Computed values

At the r2SCAN+rVV10 level, P21/c monoclinic ZrO2 with cation-site Sc (6.25%) and anion-site F (3.12%) (stress-free, Zr30Sc2O62F2 SQS supercell, one configuration) shows an effective coordination number of Sc of 6.8, a mean bond length of Sc of 2.147 Å, an effective coordination number of Zr of 6.7, a mean bond length of Zr of 2.140 Å, an effective coordination number of O of 3.5 and a mean bond length of O of 2.140 Å.
At the DFT-r2SCAN level, cobalt substituting for carbon in tungsten hemicarbide (W2C) (#162) (energetically preferred site among the inequivalent ones) shows a Bader charge of Co of -0.69 e, a magnetic moment of Co of 0.0 μB, a relaxation volume of 8.5 Å³ and a shortest Co-W distance of 2.21 Å.
At the DFT-r2SCAN level, He migration by the interstitial mechanism in TaN (P-6m2) (remark: not checked against measurements) shows a migration barrier for diffusion in three dimensions (without zero-point energy) of 2.56 eV and a migration barrier for diffusion in three dimensions (with zero-point energy) of 2.54 eV.
At the r2SCAN+rVV10 level, a dangling bond on an As atom back-bonded to one As, one Ga and one In, near the interface between Al2O3 and In0.5Ga0.5As(001) terminated by As (1.3 Å into the In0.5Ga0.5As from interface 1, the upper As-terminated (001) face of In0.5Ga0.5As against Al2O3, total charge 0, reaction: As-H + HF → As-F + H2) (remark: one path at one site in one model; an end point may not be fully relaxed; the path dips below its start; not checked against measurements) shows an energy of the initial state relative to the neutral passivated site alone and HF in the gas of -0.28 eV.
At the DFT-PBEsol level, the band of the rock of SiH2 bonded to Cl and Si (mixed with the motion of the slab's own bonds; Si-Cl stretch of Cl bonded to Si; one mode per cell) at the reacting site after the step SiH2Cl2(g) → SiH2Cl* + Cl* (at two bonded surface atoms (bare Si and bare Si)) on H-terminated Si(110) (apart from the reaction site) (supercell cross-section 1.3 nm²) (remark: not checked against measurements; the product may have lower forms; rough, from few k-points) shows an infrared intensity (per cell, summed over both in-plane directions) of 5.1 km/mol.
At the r2SCAN ΔSCF on r2SCAN+rVV10 geometries level, a Cl atom (in Cl3Si; bonded to Si, and to Ti of the surface; one of 2 alike) of reacted SiCl4 (split into Cl3Si (on Ti) and Cl (on Ti)) on bare TiN(100) (coverage 0.86 per nm²) (remark: its lab check passed, but had no case like this; other products may be lower) shows a core-level Cl 2p3/2 binding energy (from the Fermi level, calibrated to one measured line) of 199.82 eV.
At the harmonic transition-state theory on optB88-vdW//rev-vdW-DF2 level, the reaction Me-amd* + H2O2* → HMe-amd* + OOH* on Rh(111) (HMe-amd: N,N'-dimethylacetamidine, Me-amd: N,N'-dimethylacetamidinate) (remark: the same calculation in rev-vdW-DF2 missed its lab check on barriers; a bond is so stretched that an adsorbate may be little more than its pieces; further bonds break past the saddle) shows a log10 of the backward rate constant in s⁻¹ (300 °C, per site at unit coverages) of 12.2.
At the DFT-r2SCAN level, an O vacancy with added H near the interface of amorphous HfO2 on amorphous InGa3Zn2O8 (5.8 Å into the amorphous HfO2 from interface 1) (remark: one site in one model; a lower structure may be missing; the passivant doesn't stay bonded at the defect; not checked against measurements) shows a binding energy (positive if bound) relative to interstitial H 3.8 Å into the amorphous HfO2 (Fermi level at the VBM of amorphous InGa3Zn2O8) of -0.11 eV, a binding energy (positive if bound) relative to interstitial H 3.8 Å into the amorphous HfO2 (Fermi level at mid-gap of amorphous InGa3Zn2O8) of -0.11 eV and a binding energy (positive if bound) relative to interstitial H 3.8 Å into the amorphous HfO2 (Fermi level at the CBM of amorphous InGa3Zn2O8) of -0.11 eV.